Relaxed structures from a DFT study of Ta on Si's site at the C core of the basal 90° Shockley partial in SiC (P63mc)

They can include metastable forms and reference structures, such as a clean host or a free molecule. Learned potentials proposed many of the starting structures, and made any amorphous part.

The defect in the dipole's cell (C448Si447Ta, charge +1), relaxed in r2SCAN:
896
Lattice="19.5304 -20.1947 -1.4829 17.7455 20.1947 1.5496 0 0 12.3107" pbc="T T T"
C 7.015 -2.966 -0.091
Si 5.304 -2.285 -0.092
C 19.103 -17.97 -0.031
Si 20.898 -17.344 -0.028
C 20.984 -15.451 -0.006
C 15.689 -15.425 -0.013
Si 17.462 -14.802 -0.006
Si 22.774 -14.823 0.003
C 17.5 -12.908 0.015
C 22.815 -12.919 0.027
Si 15.736 -12.277 0.015
Si 21.04 -12.284 0.024
Si 26.389 -12.305 0.05
C 10.429 -10.417 0.022
C 15.736 -10.397 0.032
C 21.052 -10.39 0.041
Si 13.964 -9.782 0.032
Si 19.272 -9.759 0.041
C 8.648 -7.953 0.004
C 13.942 -7.902 0.049
Si 10.422 -7.364 0.035
C 31.812 -5.315 0.028
Si 6.936 -4.862 -0.039
Si 28.178 -4.573 0.037
C 33.735 -2.811 -0.005
C 28.168 -2.6 0.002
Si 31.966 -2.149 -0.021
C 26.399 -10.391 0.054
Si 24.618 -9.743 0.051
C 19.25 -7.863 0.059
C 24.615 -7.828 0.066
C 29.973 -7.822 0.053
Si 15.697 -7.261 0.058
Si 21.022 -7.229 0.066
Si 26.399 -7.174 0.067
C 10.412 -5.512 0.056
C 15.644 -5.375 0.081
C 20.967 -5.338 0.086
C 26.383 -5.254 0.081
Si 12.138 -4.821 0.076
Si 17.393 -4.728 0.088
Si 22.737 -4.692 0.095
C 12.072 -2.926 0.119
C 17.276 -2.835 0.111
C 22.619 -2.798 0.124
Si 10.305 -2.414 0.126
Si 15.482 -2.219 0.119
Si 20.793 -2.187 0.117
Si 26.224 -2.074 0.132
C 15.249 -0.333 0.146
C 20.574 -0.303 0.136
Si 18.769 0.323 0.125
Si 13.426 0.282 0.187
Si 24.046 0.369 0.194
C 25.84 -0.22 0.3
C 9.826 -0.553 0.387
C 8.259 -0.59 1.233
C 29.621 -0.194 1.303
C 2.91 -0.319 1.431
Si 4.724 0.29 1.398
Si 31.41 0.386 1.426
C 4.938 2.184 1.443
Si 18.243 -17.333 1.511
C 23.656 -15.468 1.539
C 18.329 -15.442 1.53
Si 14.833 -14.778 1.529
Si 20.109 -14.811 1.537
C 14.857 -12.895 1.55
Si 7.767 -7.355 1.536
C 7.779 -5.491 1.519
C 4.429 -2.889 1.461
C 30.998 -2.758 1.531
Si 7.872 -2.437 1.473
Si 2.703 -2.218 1.46
Si 34.667 -2.185 1.527
Si 29.207 -2.05 1.501
C 34.879 -0.292 1.491
Si 36.679 0.333 1.505
C 31.586 2.275 1.499
Si 6.768 2.804 1.474
Si 33.359 2.882 1.513
Si 28.166 3.02 1.525
C 6.817 4.698 1.509
C 28.179 4.868 1.541
Si 29.948 5.449 1.539
Si 10.43 10.444 1.545
C 15.799 12.31 1.531
C 21.1 12.282 1.535
Si 17.583 12.93 1.529
Si 22.871 12.882 1.535
Si 12.242 12.977 1.529
C 17.643 14.824 1.508
C 22.909 14.764 1.512
Si 19.432 15.448 1.503
Si 14.098 15.486 1.505
C 19.553 17.347 1.474
Si 17.807 17.994 1.474
C 20.152 -12.913 1.558
C 25.487 -12.936 1.583
Si 13.092 -12.274 1.551
Si 18.382 -12.283 1.557
Si 23.71 -12.288 1.572
C 13.088 -10.407 1.566
C 18.389 -10.394 1.576
C 23.724 -10.386 1.586
Si 11.314 -9.81 1.564
Si 16.614 -9.766 1.575
Si 21.941 -9.752 1.585
Si 27.291 -9.741 1.597
C 11.302 -7.947 1.574
C 16.588 -7.876 1.594
C 21.927 -7.849 1.602
C 27.296 -7.815 1.603
Si 13.055 -7.3 1.588
Si 18.352 -7.243 1.601
Si 23.706 -7.207 1.608
Si 29.079 -7.167 1.591
C 13.017 -5.423 1.612
C 18.294 -5.355 1.622
C 23.664 -5.309 1.627
C 29.092 -5.233 1.578
Si 9.546 -4.924 1.595
Si 14.752 -4.753 1.623
Si 20.054 -4.713 1.629
Si 30.923 -4.658 1.564
Si 25.445 -4.643 1.631
C 10.503 2.097 1.642
C 15.937 2.202 1.645
C 21.248 2.229 1.644
C 26.43 2.389 1.638
Si 12.309 2.777 1.643
Si 17.702 2.838 1.637
Si 22.987 2.876 1.644
C 12.239 4.677 1.602
C 17.615 4.726 1.609
C 22.921 4.76 1.61
Si 8.63 5.304 1.565
Si 14.025 5.336 1.602
Si 19.38 5.364 1.606
Si 24.664 5.429 1.595
C 8.637 7.228 1.557
C 13.993 7.242 1.578
C 19.339 7.257 1.583
C 24.643 7.3 1.577
C 29.954 7.319 1.559
Si 12.208 7.872 1.571
Si 17.559 7.879 1.578
Si 22.869 7.892 1.579
Si 28.18 7.919 1.562
C 12.207 9.783 1.552
C 17.55 9.77 1.557
C 22.856 9.765 1.562
Si 15.776 10.408 1.551
Si 21.088 10.394 1.556
Si 26.397 10.376 1.565
C 9.558 -3.081 1.652
C 14.644 -2.858 1.652
C 19.932 -2.82 1.653
C 25.35 -2.745 1.668
Si 12.86 -2.262 1.67
Si 18.125 -2.201 1.651
Si 23.486 -2.156 1.668
C 12.542 -0.378 1.741
C 17.916 -0.316 1.665
C 23.217 -0.279 1.719
Si 16.105 0.31 1.675
Si 21.418 0.338 1.679
Si 10.669 0.199 1.864
Si 26.623 0.544 1.882
Si 7.432 0.227 2.812
Si 28.832 0.548 2.807
C 5.593 -0.365 2.902
C 19.102 -17.97 3.048
C 6.998 -2.992 3.008
Si 5.318 -2.263 2.988
C 32.237 -0.262 2.979
Si 2.057 0.322 2.974
Si 34.034 0.349 3.025
C 7.675 2.112 2.985
C 2.238 2.213 2.991
C 29.008 2.394 3.042
Si 4.048 2.832 2.99
Si 30.767 2.943 3.045
Si 5.925 5.349 3.046
C 14.975 14.842 3.047
C 20.286 14.803 3.047
Si 22.064 15.41 3.047
Si 16.776 15.464 3.043
C 16.894 17.363 3.018
Si 20.897 -17.343 3.051
C 20.983 -15.45 3.073
C 15.689 -15.425 3.065
Si 17.462 -14.801 3.072
Si 22.773 -14.823 3.081
C 17.5 -12.908 3.092
C 22.814 -12.919 3.105
Si 15.736 -12.277 3.092
Si 21.04 -12.284 3.102
Si 26.389 -12.306 3.128
C 10.429 -10.417 3.099
C 15.736 -10.397 3.11
C 21.052 -10.39 3.119
C 26.399 -10.392 3.132
Si 13.963 -9.781 3.108
Si 19.272 -9.759 3.119
Si 24.618 -9.744 3.129
C 8.648 -7.952 3.081
C 13.941 -7.901 3.124
C 19.25 -7.863 3.137
C 24.615 -7.828 3.143
C 29.973 -7.822 3.131
Si 10.421 -7.361 3.111
Si 15.697 -7.26 3.134
Si 21.022 -7.229 3.143
Si 26.399 -7.174 3.145
C 10.412 -5.507 3.133
C 31.812 -5.315 3.106
Si 6.929 -4.868 3.05
Si 28.178 -4.573 3.115
C 33.735 -2.811 3.072
C 28.168 -2.6 3.08
Si 31.966 -2.149 3.056
C 34.206 2.239 3.05
Si 9.543 2.701 3.144
C 9.527 4.631 3.119
C 14.936 4.71 3.146
C 20.275 4.737 3.149
C 25.545 4.831 3.135
C 30.812 4.816 3.073
Si 11.323 5.303 3.132
Si 16.711 5.354 3.143
Si 22.031 5.38 3.144
Si 27.3 5.465 3.09
C 11.311 7.224 3.11
C 16.671 7.252 3.12
C 21.995 7.267 3.121
C 27.295 7.326 3.099
Si 9.532 7.873 3.097
Si 14.886 7.875 3.114
Si 20.22 7.882 3.118
Si 25.52 7.91 3.112
C 9.537 9.793 3.085
C 14.882 9.774 3.094
C 20.207 9.766 3.098
C 25.511 9.772 3.105
Si 13.106 10.42 3.088
Si 18.437 10.402 3.092
Si 23.738 10.382 3.098
C 13.126 12.331 3.071
C 18.456 12.298 3.071
C 23.739 12.258 3.079
Si 14.919 12.945 3.067
Si 20.231 12.913 3.07
C 15.644 -5.375 3.157
C 20.968 -5.338 3.164
C 26.383 -5.254 3.159
Si 12.14 -4.821 3.156
Si 17.392 -4.728 3.164
Si 22.737 -4.692 3.172
C 12.08 -2.933 3.201
C 17.274 -2.835 3.187
C 22.619 -2.798 3.202
Si 10.32 -2.404 3.227
Si 15.479 -2.22 3.193
Si 20.793 -2.187 3.194
Si 26.224 -2.074 3.21
C 15.242 -0.334 3.217
C 20.574 -0.303 3.213
Si 18.77 0.323 3.201
C 13.242 2.171 3.191
C 18.605 2.215 3.179
C 23.866 2.26 3.189
Si 15.021 2.819 3.178
Si 20.357 2.851 3.177
Si 25.57 2.969 3.175
Si 13.412 0.278 3.259
Si 24.046 0.369 3.272
C 25.84 -0.22 3.378
C 9.883 -0.567 3.514
C 8.301 -0.558 4.189
C 29.62 -0.194 4.381
C 4.43 -2.88 4.535
Si 7.888 -2.395 4.526
Si 2.705 -2.217 4.537
C 2.921 -0.319 4.503
Si 4.738 0.295 4.467
Si 31.41 0.386 4.504
C 4.932 2.185 4.52
Si 6.767 2.781 4.533
C 17.999 19.891 4.53
Si 18.243 -17.332 4.589
C 23.656 -15.469 4.617
C 18.328 -15.441 4.608
Si 14.833 -14.778 4.607
Si 20.108 -14.81 4.615
C 14.857 -12.895 4.628
C 20.151 -12.912 4.636
Si 13.092 -12.274 4.628
Si 18.382 -12.282 4.635
Si 23.711 -12.291 4.649
C 13.088 -10.407 4.643
Si 11.314 -9.81 4.641
C 11.303 -7.947 4.649
Si 7.767 -7.358 4.615
C 7.78 -5.499 4.598
Si 30.923 -4.658 4.642
C 30.998 -2.758 4.609
Si 34.666 -2.185 4.606
Si 29.207 -2.05 4.579
C 34.877 -0.291 4.571
Si 36.678 0.333 4.585
C 31.586 2.275 4.577
Si 33.359 2.882 4.591
Si 28.166 3.02 4.603
C 6.818 4.684 4.579
C 28.179 4.868 4.618
Si 8.626 5.294 4.642
Si 29.948 5.449 4.617
C 8.636 7.223 4.634
C 29.954 7.319 4.636
Si 12.206 7.868 4.647
Si 28.18 7.919 4.639
C 12.207 9.78 4.629
C 17.55 9.77 4.635
C 22.856 9.765 4.64
Si 10.43 10.443 4.623
Si 15.776 10.408 4.629
Si 21.088 10.393 4.634
Si 26.397 10.377 4.642
C 15.799 12.31 4.609
C 21.098 12.28 4.613
Si 17.583 12.93 4.606
Si 22.869 12.879 4.615
Si 12.241 12.977 4.607
C 17.642 14.823 4.586
C 22.905 14.757 4.593
Si 19.43 15.448 4.582
Si 14.098 15.486 4.582
C 19.55 17.347 4.554
Si 17.805 17.994 4.553
C 25.488 -12.941 4.659
C 18.389 -10.394 4.653
C 23.725 -10.387 4.664
Si 16.614 -9.766 4.652
Si 21.941 -9.752 4.662
Si 27.292 -9.742 4.674
C 16.589 -7.876 4.67
C 21.927 -7.849 4.679
C 27.296 -7.815 4.68
Si 13.056 -7.302 4.665
Si 18.352 -7.243 4.678
Si 23.706 -7.207 4.685
Si 29.079 -7.167 4.668
C 13.02 -5.426 4.689
C 18.295 -5.355 4.699
C 23.664 -5.309 4.705
C 29.092 -5.234 4.655
Si 9.543 -4.922 4.673
Si 14.754 -4.754 4.7
Si 20.054 -4.713 4.706
Si 25.444 -4.644 4.709
C 9.556 -3.088 4.733
C 14.652 -2.86 4.731
C 19.933 -2.82 4.729
C 25.35 -2.745 4.746
Si 12.871 -2.263 4.748
Si 18.126 -2.202 4.727
Si 23.486 -2.156 4.745
C 17.916 -0.316 4.739
Si 16.104 0.309 4.748
C 10.508 2.087 4.721
C 15.937 2.201 4.721
C 21.248 2.229 4.721
C 26.43 2.389 4.716
Si 12.306 2.773 4.719
Si 17.702 2.837 4.713
Si 22.987 2.876 4.722
C 12.237 4.674 4.679
C 17.615 4.726 4.687
C 22.921 4.76 4.687
Si 14.023 5.334 4.679
Si 19.38 5.364 4.683
Si 24.664 5.429 4.673
C 13.992 7.241 4.656
C 19.339 7.257 4.66
C 24.643 7.3 4.654
Si 17.559 7.879 4.656
Si 22.869 7.892 4.656
C 12.572 -0.379 4.829
C 23.217 -0.279 4.797
Si 21.418 0.338 4.757
Si 10.705 0.188 4.953
Si 26.622 0.544 4.96
Si 7.484 0.212 5.821
Si 28.832 0.548 5.884
C 5.617 -0.361 5.966
Si 2.067 0.322 6.049
C 19.103 -17.97 6.126
Si 20.898 -17.343 6.128
C 15.689 -15.425 6.142
Si 17.462 -14.801 6.15
Si 6.933 -4.86 6.121
C 7.009 -2.984 6.071
Si 5.33 -2.258 6.058
Si 31.965 -2.149 6.134
C 32.236 -0.262 6.057
Si 34.033 0.349 6.103
C 7.683 2.108 6.053
C 2.239 2.213 6.069
C 34.205 2.239 6.129
C 29.008 2.394 6.12
Si 4.049 2.83 6.065
Si 30.767 2.943 6.123
Si 5.927 5.341 6.119
C 13.126 12.33 6.148
C 18.456 12.298 6.149
Si 14.919 12.945 6.144
Si 20.232 12.914 6.148
C 14.975 14.841 6.125
C 20.286 14.805 6.125
Si 22.065 15.415 6.123
Si 16.776 15.464 6.121
C 16.893 17.363 6.097
C 20.984 -15.451 6.151
Si 22.774 -14.824 6.158
C 17.5 -12.908 6.17
C 22.815 -12.92 6.183
Si 15.736 -12.277 6.17
Si 21.04 -12.284 6.179
Si 26.389 -12.307 6.204
C 10.429 -10.418 6.177
C 15.737 -10.398 6.187
C 21.052 -10.39 6.197
C 26.399 -10.393 6.209
Si 13.964 -9.782 6.186
Si 19.272 -9.76 6.196
Si 24.619 -9.744 6.207
C 8.649 -7.956 6.159
C 13.943 -7.903 6.201
C 19.25 -7.863 6.214
C 24.615 -7.828 6.221
C 29.973 -7.822 6.208
Si 10.422 -7.363 6.188
Si 15.698 -7.261 6.212
Si 21.022 -7.23 6.221
Si 26.399 -7.174 6.223
C 10.414 -5.512 6.208
C 15.646 -5.377 6.234
C 20.967 -5.338 6.241
C 26.383 -5.254 6.237
C 31.812 -5.315 6.184
Si 12.143 -4.826 6.232
Si 17.394 -4.729 6.241
Si 22.737 -4.692 6.25
Si 28.178 -4.573 6.192
C 33.734 -2.811 6.15
C 28.168 -2.6 6.157
Si 9.547 2.696 6.215
C 9.528 4.628 6.197
C 14.936 4.71 6.223
C 20.275 4.737 6.227
C 25.545 4.831 6.213
C 30.812 4.816 6.15
Si 11.323 5.301 6.209
Si 16.712 5.354 6.22
Si 22.031 5.38 6.222
Si 27.3 5.464 6.168
C 11.311 7.222 6.188
C 16.671 7.252 6.197
C 21.995 7.266 6.199
C 27.295 7.325 6.176
Si 9.532 7.871 6.173
Si 14.886 7.874 6.191
Si 20.22 7.881 6.196
Si 25.52 7.909 6.189
C 9.537 9.792 6.162
C 14.882 9.773 6.171
C 20.207 9.766 6.176
C 25.511 9.771 6.182
Si 13.105 10.419 6.165
Si 18.437 10.402 6.17
Si 23.737 10.381 6.176
C 23.739 12.256 6.158
C 12.088 -2.939 6.277
C 17.279 -2.836 6.264
C 22.619 -2.799 6.279
Si 10.328 -2.414 6.298
Si 15.488 -2.221 6.27
Si 20.792 -2.187 6.272
Si 26.224 -2.074 6.288
C 15.258 -0.335 6.296
C 20.574 -0.304 6.291
Si 13.438 0.278 6.335
Si 18.769 0.322 6.278
Si 24.046 0.369 6.35
C 13.247 2.17 6.268
C 18.604 2.214 6.256
C 23.866 2.26 6.267
Si 15.023 2.82 6.255
Si 20.357 2.85 6.255
Si 25.569 2.969 6.252
C 25.84 -0.22 6.456
C 9.901 -0.577 6.587
C 8.325 -0.563 7.224
C 29.62 -0.194 7.459
Si 4.76 0.293 7.534
C 4.436 -2.877 7.608
Si 7.896 -2.398 7.587
Si 2.71 -2.216 7.612
C 2.935 -0.319 7.579
C 34.879 -0.291 7.647
Si 31.41 0.386 7.582
C 4.939 2.183 7.596
Si 6.772 2.777 7.597
C 19.552 17.348 7.632
Si 17.806 17.995 7.631
C 18.005 19.891 7.607
Si 18.243 -17.332 7.666
C 23.659 -15.471 7.695
C 18.328 -15.441 7.686
Si 14.833 -14.778 7.685
Si 20.109 -14.811 7.692
C 14.857 -12.895 7.705
C 20.151 -12.913 7.714
C 25.488 -12.939 7.735
Si 13.092 -12.274 7.706
Si 18.382 -12.283 7.713
Si 23.711 -12.29 7.726
C 13.089 -10.407 7.721
C 18.389 -10.394 7.731
C 23.725 -10.387 7.741
Si 11.314 -9.812 7.718
Si 16.614 -9.766 7.73
Si 21.941 -9.752 7.74
C 11.304 -7.949 7.727
C 16.588 -7.876 7.749
Si 7.767 -7.359 7.69
Si 13.057 -7.305 7.742
Si 29.079 -7.167 7.746
C 7.781 -5.501 7.672
C 29.092 -5.234 7.733
Si 9.545 -4.929 7.747
Si 30.923 -4.658 7.72
C 30.998 -2.758 7.686
Si 34.667 -2.185 7.683
Si 29.207 -2.05 7.656
Si 36.68 0.334 7.661
C 31.586 2.275 7.654
Si 33.359 2.882 7.669
Si 28.166 3.02 7.681
C 6.821 4.68 7.655
C 28.179 4.868 7.696
Si 8.628 5.294 7.716
Si 29.948 5.449 7.694
C 8.637 7.223 7.711
C 13.992 7.241 7.733
C 19.339 7.257 7.738
C 24.643 7.3 7.732
C 29.955 7.319 7.714
Si 12.206 7.869 7.724
Si 17.559 7.879 7.733
Si 22.869 7.891 7.734
Si 28.18 7.918 7.717
C 12.207 9.78 7.706
C 17.55 9.771 7.712
C 22.856 9.764 7.717
Si 10.43 10.443 7.7
Si 15.776 10.408 7.706
Si 21.088 10.393 7.711
Si 26.398 10.375 7.719
C 15.799 12.31 7.686
C 21.099 12.281 7.69
Si 17.583 12.93 7.684
Si 22.87 12.881 7.691
Si 12.241 12.977 7.685
C 17.643 14.824 7.663
C 22.907 14.76 7.668
Si 19.431 15.449 7.659
Si 14.097 15.486 7.66
Si 27.291 -9.742 7.751
C 21.927 -7.849 7.757
C 27.296 -7.816 7.758
Si 18.352 -7.243 7.756
Si 23.706 -7.207 7.763
C 13.024 -5.432 7.764
C 18.295 -5.355 7.777
C 23.664 -5.309 7.782
Si 14.758 -4.757 7.777
Si 20.054 -4.714 7.785
Si 25.444 -4.644 7.786
C 9.562 -3.096 7.806
C 14.661 -2.863 7.806
C 19.934 -2.821 7.808
C 25.35 -2.745 7.824
Si 12.885 -2.269 7.82
Si 18.127 -2.202 7.806
Si 23.485 -2.156 7.823
C 17.92 -0.317 7.819
Si 16.11 0.309 7.828
Si 21.417 0.338 7.834
C 10.516 2.078 7.798
C 15.939 2.201 7.799
C 21.248 2.229 7.799
C 26.43 2.389 7.793
Si 12.31 2.773 7.794
Si 17.703 2.837 7.791
Si 22.987 2.876 7.799
C 12.239 4.674 7.756
C 17.615 4.726 7.764
C 22.921 4.76 7.765
Si 14.024 5.334 7.756
Si 19.38 5.364 7.761
Si 24.663 5.429 7.751
C 12.597 -0.383 7.899
C 23.217 -0.279 7.874
Si 10.748 0.173 8.009
Si 26.622 0.544 8.038
Si 7.514 0.214 8.85
C 5.643 -0.364 9.047
Si 28.831 0.548 8.962
C 7.01 -2.989 9.136
Si 5.332 -2.263 9.133
C 32.237 -0.263 9.134
Si 2.068 0.322 9.12
C 7.69 2.109 9.133
C 2.243 2.212 9.146
Si 4.054 2.829 9.14
C 19.104 -17.97 9.203
Si 20.899 -17.344 9.205
C 20.985 -15.451 9.228
C 15.689 -15.425 9.22
Si 17.462 -14.801 9.227
Si 22.774 -14.824 9.236
C 17.5 -12.908 9.248
Si 15.736 -12.277 9.248
C 8.649 -7.955 9.236
Si 6.933 -4.868 9.193
C 33.735 -2.811 9.228
C 28.168 -2.6 9.235
Si 31.966 -2.149 9.212
Si 34.034 0.349 9.18
C 34.205 2.239 9.206
C 29.008 2.394 9.198
Si 30.767 2.943 9.201
C 30.812 4.816 9.228
Si 5.927 5.344 9.191
Si 27.3 5.465 9.246
Si 9.533 7.873 9.249
C 9.537 9.793 9.239
C 14.882 9.774 9.248
Si 13.106 10.42 9.242
Si 18.438 10.402 9.248
C 13.126 12.331 9.226
C 18.457 12.299 9.226
C 23.739 12.255 9.234
Si 14.919 12.945 9.222
Si 20.232 12.915 9.225
C 14.975 14.842 9.202
C 20.288 14.806 9.202
Si 22.067 15.417 9.198
Si 16.776 15.464 9.198
C 16.893 17.363 9.174
C 22.815 -12.92 9.26
Si 21.041 -12.284 9.257
Si 26.389 -12.306 9.281
C 10.429 -10.418 9.255
C 15.737 -10.397 9.265
C 21.052 -10.39 9.274
C 26.399 -10.392 9.287
Si 13.964 -9.782 9.264
Si 19.272 -9.76 9.274
Si 24.618 -9.743 9.284
C 13.942 -7.902 9.281
C 19.25 -7.863 9.292
C 24.615 -7.828 9.299
C 29.973 -7.822 9.286
Si 10.423 -7.366 9.265
Si 15.698 -7.261 9.29
Si 21.022 -7.229 9.299
Si 26.399 -7.174 9.3
C 10.418 -5.515 9.284
C 15.645 -5.377 9.314
C 20.967 -5.338 9.32
C 26.383 -5.254 9.314
C 31.812 -5.315 9.262
Si 12.152 -4.835 9.308
Si 17.394 -4.729 9.32
Si 22.737 -4.692 9.328
Si 28.178 -4.573 9.27
C 12.111 -2.954 9.349
C 17.278 -2.836 9.344
C 13.249 2.171 9.345
C 18.604 2.215 9.335
C 23.866 2.26 9.345
Si 9.556 2.703 9.286
Si 15.025 2.821 9.333
Si 20.357 2.851 9.333
Si 25.569 2.969 9.33
C 9.531 4.631 9.273
C 14.937 4.711 9.301
C 20.275 4.737 9.305
C 25.545 4.831 9.291
Si 11.326 5.304 9.285
Si 16.713 5.354 9.298
Si 22.031 5.38 9.3
C 11.312 7.224 9.265
C 16.672 7.252 9.275
C 21.995 7.266 9.276
C 27.295 7.325 9.254
Si 14.887 7.875 9.269
Si 20.22 7.882 9.273
Si 25.52 7.909 9.267
C 20.207 9.766 9.254
C 25.511 9.771 9.26
Si 23.737 10.381 9.253
C 22.619 -2.798 9.357
Si 10.361 -2.446 9.357
Si 15.486 -2.221 9.35
Si 20.792 -2.187 9.35
Si 26.224 -2.074 9.365
C 15.259 -0.335 9.377
C 20.574 -0.304 9.369
Si 13.441 0.28 9.413
Si 18.769 0.322 9.358
Si 24.046 0.369 9.427
C 25.84 -0.22 9.533
C 9.971 -0.619 9.619
C 8.483 -0.601 10.173
C 29.62 -0.194 10.536
Si 7.915 -2.436 10.64
Si 4.748 0.287 10.607
Si 18.243 -17.332 10.743
C 7.782 -5.498 10.749
C 4.433 -2.887 10.68
Si 2.707 -2.221 10.687
Si 29.207 -2.05 10.734
C 2.928 -0.322 10.651
C 34.879 -0.291 10.724
Si 36.68 0.333 10.737
Si 31.41 0.386 10.659
C 4.946 2.179 10.678
C 31.586 2.275 10.732
Si 6.774 2.801 10.669
Si 33.359 2.882 10.747
C 6.822 4.693 10.731
C 17.643 14.824 10.741
C 22.908 14.758 10.743
Si 19.431 15.448 10.736
Si 14.097 15.486 10.738
C 19.552 17.347 10.706
Si 17.807 17.994 10.707
C 18.006 19.891 10.682
C 23.659 -15.47 10.771
C 18.329 -15.441 10.763
Si 14.833 -14.778 10.762
Si 20.109 -14.811 10.77
C 14.857 -12.895 10.783
C 20.152 -12.913 10.791
C 25.489 -12.939 10.813
Si 13.092 -12.274 10.784
Si 18.382 -12.283 10.791
Si 23.711 -12.289 10.804
C 13.088 -10.407 10.799
C 18.389 -10.394 10.809
C 23.725 -10.386 10.819
Si 11.314 -9.811 10.797
Si 16.614 -9.766 10.808
Si 21.941 -9.752 10.818
Si 27.291 -9.741 10.829
C 11.303 -7.948 10.806
C 16.588 -7.876 10.827
C 21.927 -7.849 10.835
C 27.296 -7.815 10.836
Si 7.767 -7.359 10.768
Si 13.056 -7.304 10.823
Si 18.352 -7.243 10.834
Si 23.706 -7.207 10.841
Si 29.079 -7.167 10.824
C 13.021 -5.428 10.849
C 29.092 -5.234 10.811
Si 9.55 -4.937 10.824
Si 30.923 -4.658 10.797
C 30.998 -2.758 10.764
Si 34.667 -2.185 10.76
Si 28.166 3.02 10.758
C 12.24 4.677 10.834
C 17.615 4.726 10.842
C 22.921 4.76 10.843
C 28.179 4.868 10.774
Si 8.635 5.304 10.793
Si 14.026 5.336 10.833
Si 19.38 5.364 10.839
Si 24.664 5.429 10.828
Si 29.948 5.449 10.772
C 8.638 7.228 10.788
C 13.993 7.242 10.81
C 19.339 7.257 10.816
C 24.643 7.3 10.81
C 29.954 7.319 10.792
Si 12.208 7.872 10.801
Si 17.559 7.88 10.811
Si 22.869 7.891 10.812
Si 28.18 7.918 10.795
C 12.207 9.783 10.783
C 17.55 9.771 10.79
C 22.856 9.765 10.795
Si 10.43 10.444 10.777
Si 15.776 10.408 10.784
Si 21.088 10.393 10.789
Si 26.398 10.375 10.797
C 15.799 12.31 10.764
C 21.099 12.281 10.768
Si 17.583 12.93 10.762
Si 22.87 12.879 10.767
Si 12.242 12.977 10.762
C 18.294 -5.355 10.856
C 23.664 -5.309 10.86
Si 14.756 -4.755 10.857
Si 20.054 -4.713 10.863
Si 25.444 -4.643 10.864
C 9.575 -3.106 10.871
C 14.654 -2.86 10.889
C 19.933 -2.821 10.886
C 25.35 -2.745 10.901
Si 12.875 -2.265 10.901
Si 18.126 -2.202 10.885
Si 23.486 -2.156 10.901
C 17.918 -0.316 10.899
Si 16.108 0.309 10.909
Si 21.418 0.338 10.913
C 10.512 2.09 10.874
C 15.938 2.202 10.878
C 21.248 2.229 10.877
C 26.43 2.389 10.871
Si 12.317 2.777 10.871
Si 17.703 2.838 10.87
Si 22.987 2.876 10.877
C 12.585 -0.376 10.98
C 23.217 -0.278 10.952
Si 10.733 0.194 11.066
Si 26.622 0.544 11.115
Ta 7.565 0.192 11.888
Si 28.832 0.548 12.04
C 5.542 -0.408 12.155
C 32.237 -0.262 12.212
Si 2.066 0.32 12.203
C 2.243 2.212 12.222
C 7.719 2.22 12.242
Si 4.052 2.83 12.223
Si 34.034 0.349 12.257
C 34.206 2.239 12.283
C 29.008 2.394 12.276
Si 30.767 2.943 12.278
C 30.812 4.816 12.306
Si 5.927 5.346 12.277
Si 27.3 5.465 12.323
C 11.316 7.232 12.343
C 27.295 7.326 12.332
Si 9.534 7.875 12.329
Si 14.886 7.875 12.347
Si 25.52 7.91 12.345
C 9.537 9.794 12.317
C 14.882 9.774 12.326
C 20.207 9.766 12.331
C 25.511 9.772 12.338
Si 13.106 10.42 12.32
Si 18.437 10.402 12.326
Si 23.737 10.381 12.331
C 13.126 12.331 12.304
C 18.456 12.298 12.304
C 23.739 12.257 12.312
Si 14.919 12.945 12.3
Si 20.232 12.914 12.302
C 14.975 14.842 12.28
C 20.287 14.804 12.279
Si 22.065 15.411 12.272
Si 16.776 15.464 12.276
C 16.894 17.363 12.251
C 13.244 2.173 12.426
C 18.604 2.215 12.413
C 23.866 2.26 12.422
Si 9.58 2.748 12.375
Si 15.023 2.821 12.412
Si 20.357 2.851 12.411
Si 25.57 2.969 12.408
C 9.545 4.658 12.351
C 14.936 4.711 12.379
C 20.275 4.737 12.383
C 25.545 4.831 12.368
Si 11.334 5.317 12.365
Si 16.712 5.354 12.376
Si 22.031 5.38 12.377
C 16.671 7.252 12.353
C 21.995 7.267 12.354
Si 20.22 7.882 12.351
C 18.005 19.89 13.758
